First-principles data

Ag3Zn (space group P63/mmc); DFT-r2SCAN (remark: doubtful: the cell and its end members may not have kept one structure); mixing energy relative to Zn and Ag in the P63/mmc structure -10.38 meV atom⁻¹